Simulation summary

At the r2SCAN+rVV10 level, MgCp2 adsorbed on fluorinated bixbyite Y2O3(111), with 3.1 bridging F per nm² (molecular adsorption, coverage 0.52 nm⁻²) (remark: partly dissociated, with a bond stretched by over 18%) shows a shortest C(adsorbate)-Y(surface) bond length of 2.75 Å, a shortest Mg(adsorbate)-O(surface) bond length of 2.05 Å, a largest Δd(Mg-C) on adsorption of 1.555 Å and a largest change in C-C bond length on adsorption of -0.016 Å.